Calculated properties

Compound; Symmetry; Theory; Remark; Result
2-MnP4; -; r2SCAN; -; "dE_g/dP 10.3 meV/GPa; theoretical volume deformation potential of the band gap aV -1.49 eV; theoretical change in the smallest direct energy gap per unit volumetric strain -1.95 eV; modulus of hydrostatic compression 144 GPa"
monoclinic ordered Hf0.5Ti0.5I3; C2/m, monoclinic; r²SCAN+U+rVV10; -; "dE_g/dP -83.0 meV/GPa; theoretical volume deformation potential of the band gap aV 1.00 eV; theoretical change in the smallest direct energy gap per unit volumetric strain 1.02 eV; d ln μ/d ln V of the magnetic moment μ 0.08; modulus of hydrostatic compression 12.0 GPa"
orthorhombic Ca5Sb2As2; Cmce, orthorhombic; r²SCAN+rVV10; -; "dE_g/dP -21.0 meV/GPa; theoretical volume deformation potential of the band gap aV 1.00 eV; theoretical change in the smallest direct energy gap per unit volumetric strain 0.54 eV; modulus of hydrostatic compression 47.8 GPa"
trigonal Gd2GeI2; P-3m1, trigonal; r²SCAN+rVV10; -; "dE_g/dP -78.9 meV/GPa; theoretical volume deformation potential of the band gap aV 1.96 eV; theoretical change in the smallest direct energy gap per unit volumetric strain 1.96 eV; d ln μ/d ln V of the magnetic moment μ 0.01; modulus of hydrostatic compression 24.8 GPa"
trigonal ordered CdTe0.2Se0.8; P3m1, trigonal; r²SCAN+rVV10; -; "dE_g/dP 20.2 meV/GPa; theoretical volume deformation potential of the band gap aV -1.03 eV; theoretical change in the smallest direct energy gap per unit volumetric strain -1.03 eV; modulus of hydrostatic compression 51.1 GPa"
triclinic LaSe2F; P-1, triclinic; r2SCAN; -; "dE_g/dP -78.7 meV/GPa; theoretical volume deformation potential of the band gap aV 3.48 eV; theoretical change in the smallest direct energy gap per unit volumetric strain 2.93 eV; modulus of hydrostatic compression 44.2 GPa"
W3Te4Se2; P3m1; r²SCAN+rVV10; -; "dE_g/dP 42.1 meV/GPa; theoretical volume deformation potential of the band gap aV -1.35 eV; theoretical change in the smallest direct energy gap per unit volumetric strain -1.35 eV; modulus of hydrostatic compression 32.1 GPa"
triclinic C10H24Mn2O14; P-1, triclinic; r²SCAN+rVV10; -; "dE_g/dP -186 meV/GPa; theoretical volume deformation potential of the band gap aV 3.70 eV; theoretical change in the smallest direct energy gap per unit volumetric strain 3.71 eV; d ln μ/d ln V of the magnetic moment μ 0.01; modulus of hydrostatic compression 19.9 GPa"
Y2MnO2Se2; P-4m2; r2SCAN; -; "dE_g/dP -3.2 meV/GPa; theoretical volume deformation potential of the band gap aV 0.24 eV; theoretical change in the smallest direct energy gap per unit volumetric strain 0.64 eV; d ln μ/d ln V of the magnetic moment μ 0.26; modulus of hydrostatic compression 76.0 GPa"
monoclinic ErN3O9; P2_1/c, monoclinic; r²SCAN+rVV10; 4f levels left out; "dE_g/dP 4.2 meV/GPa; theoretical volume deformation potential of the band gap aV -0.11 eV; theoretical change in the smallest direct energy gap per unit volumetric strain -0.11 eV; modulus of hydrostatic compression 26.4 GPa"
rhombohedral AlCo5O8; R-3m, rhombohedral; r²SCAN+U; -; "dE_g/dP 1.4 meV/GPa; theoretical volume deformation potential of the band gap aV -0.29 eV; theoretical change in the smallest direct energy gap per unit volumetric strain -0.80 eV; d ln μ/d ln V of the magnetic moment μ 1.62; modulus of hydrostatic compression 214 GPa"
monoclinic Pb2C2O4Cl2; C2/m, monoclinic; r2SCAN; -; "dE_g/dP -102 meV/GPa; theoretical volume deformation potential of the band gap aV 3.69 eV; theoretical change in the smallest direct energy gap per unit volumetric strain 1.76 eV; modulus of hydrostatic compression 36.0 GPa"
Ag5AuF6; C2/m; r2SCAN; -; "dE_g/dP -17.5 meV/GPa; theoretical volume deformation potential of the band gap aV 0.88 eV; theoretical change in the smallest direct energy gap per unit volumetric strain 2.22 eV; modulus of hydrostatic compression 50.4 GPa"
orthorhombic BeAg2SiO4; Pca2_1, orthorhombic; r2SCAN; -; "dE_g/dP 6.7 meV/GPa; theoretical volume deformation potential of the band gap aV -0.85 eV; theoretical change in the smallest direct energy gap per unit volumetric strain -0.85 eV; modulus of hydrostatic compression 127 GPa"
Ag2TiF7; C2/c; r2SCAN; -; "dE_g/dP -2.5 meV/GPa; theoretical volume deformation potential of the band gap aV 0.10 eV; theoretical change in the smallest direct energy gap per unit volumetric strain 1.17 eV; d ln μ/d ln V of the magnetic moment μ 0.16; modulus of hydrostatic compression 41.9 GPa"
tetragonal CuCsC2; P4_2/mmc, tetragonal; r2SCAN; -; "dE_g/dP -94.1 meV/GPa; theoretical volume deformation potential of the band gap aV 1.80 eV; theoretical change in the smallest direct energy gap per unit volumetric strain 1.80 eV; modulus of hydrostatic compression 19.2 GPa"
tetragonal Cd4CsAs3; P4/mmm, tetragonal; r²SCAN+rVV10; -; "dE_g/dP -13.0 meV/GPa; theoretical volume deformation potential of the band gap aV 0.41 eV; theoretical change in the smallest direct energy gap per unit volumetric strain 0.41 eV; modulus of hydrostatic compression 32.0 GPa"
orthorhombic Al6Ba2O11; Pnnm, orthorhombic; r2SCAN; -; "dE_g/dP 48.7 meV/GPa; theoretical volume deformation potential of the band gap aV -6.13 eV; theoretical change in the smallest direct energy gap per unit volumetric strain -6.10 eV; modulus of hydrostatic compression 126 GPa"
monoclinic VSrTlS4; P2_1/m, monoclinic; r²SCAN+rVV10; -; "dE_g/dP -55.8 meV/GPa; theoretical volume deformation potential of the band gap aV 1.36 eV; theoretical change in the smallest direct energy gap per unit volumetric strain 0.60 eV; modulus of hydrostatic compression 24.3 GPa"
monoclinic La2CuSe4O12; P2_1/c, monoclinic; r2SCAN; -; "dE_g/dP 8.4 meV/GPa; theoretical volume deformation potential of the band gap aV -0.38 eV; theoretical change in the smallest direct energy gap per unit volumetric strain -0.41 eV; d ln μ/d ln V of the magnetic moment μ -0.03; modulus of hydrostatic compression 45.8 GPa"
orthorhombic InNa2F5; Cmcm, orthorhombic; r2SCAN; -; "dE_g/dP 18.0 meV/GPa; theoretical volume deformation potential of the band gap aV -0.71 eV; theoretical change in the smallest direct energy gap per unit volumetric strain -0.80 eV; modulus of hydrostatic compression 39.3 GPa"
monoclinic TiIn2SrF8; P2/m, monoclinic; r²SCAN+U+rVV10; -; "dE_g/dP -127 meV/GPa; theoretical volume deformation potential of the band gap aV 3.56 eV; theoretical change in the smallest direct energy gap per unit volumetric strain 2.58 eV; modulus of hydrostatic compression 28.1 GPa"
triclinic C20H16MnN6O10; P-1, triclinic; r²SCAN+rVV10; -; "dE_g/dP -131 meV/GPa; theoretical volume deformation potential of the band gap aV 2.10 eV; theoretical change in the smallest direct energy gap per unit volumetric strain 2.19 eV; d ln μ/d ln V of the magnetic moment μ 0.00; modulus of hydrostatic compression 16.1 GPa"
tetragonal V4InCuS8; I-4m2, tetragonal; r2SCAN; -; "dE_g/dP 1.6 meV/GPa; theoretical volume deformation potential of the band gap aV -0.15 eV; theoretical change in the smallest direct energy gap per unit volumetric strain -0.35 eV; d ln μ/d ln V of the magnetic moment μ 0.45; modulus of hydrostatic compression 92.6 GPa"
orthorhombic VBaTlO4; Pnma, orthorhombic; r2SCAN; -; "dE_g/dP -31.8 meV/GPa; theoretical volume deformation potential of the band gap aV 1.69 eV; theoretical change in the smallest direct energy gap per unit volumetric strain 1.84 eV; modulus of hydrostatic compression 53.2 GPa"
AgAuCr2Se4; P-6m2; r2SCAN; -; "dE_g/dP -21.5 meV/GPa; theoretical volume deformation potential of the band gap aV 1.26 eV; theoretical change in the smallest direct energy gap per unit volumetric strain 3.99 eV; d ln μ/d ln V of the magnetic moment μ 0.56; modulus of hydrostatic compression 58.5 GPa"
tetragonal Ti4O5; I4/m, tetragonal; r²SCAN+U; -; "dE_g/dP -19.7 meV/GPa; theoretical volume deformation potential of the band gap aV 3.54 eV; theoretical change in the smallest direct energy gap per unit volumetric strain -0.10 eV; d ln μ/d ln V of the magnetic moment μ 0.99; modulus of hydrostatic compression 179 GPa"
monoclinic C15H12ClNO2; C2, monoclinic; r²SCAN+rVV10; -; "dE_g/dP -135 meV/GPa; theoretical volume deformation potential of the band gap aV 1.49 eV; theoretical change in the smallest direct energy gap per unit volumetric strain 1.19 eV; modulus of hydrostatic compression 11.0 GPa"
MgCrSF5; P1; r²SCAN+U; -; "dE_g/dP 66.1 meV/GPa; theoretical volume deformation potential of the band gap aV -0.50 eV; theoretical change in the smallest direct energy gap per unit volumetric strain -0.53 eV; d ln μ/d ln V of the magnetic moment μ 0.02; modulus of hydrostatic compression 7.6 GPa"
monoclinic IrSnSr2O6; P2_1/c, monoclinic; r2SCAN; -; "dE_g/dP -5.0 meV/GPa; theoretical volume deformation potential of the band gap aV 0.87 eV; theoretical change in the smallest direct energy gap per unit volumetric strain 0.74 eV; d ln μ/d ln V of the magnetic moment μ 0.47; modulus of hydrostatic compression 173 GPa"
orthorhombic V2NaO4; Pmmn, orthorhombic; r²SCAN+U; -; "dE_g/dP -17.1 meV/GPa; theoretical volume deformation potential of the band gap aV 1.29 eV; theoretical change in the smallest direct energy gap per unit volumetric strain 1.29 eV; d ln μ/d ln V of the magnetic moment μ 0.09; modulus of hydrostatic compression 75.2 GPa"
triclinic CoCu2F8; P-1, triclinic; r²SCAN+U+rVV10; -; "dE_g/dP -7.9 meV/GPa; theoretical volume deformation potential of the band gap aV 0.32 eV; theoretical change in the smallest direct energy gap per unit volumetric strain 0.29 eV; d ln μ/d ln V of the magnetic moment μ 0.03; modulus of hydrostatic compression 40.4 GPa"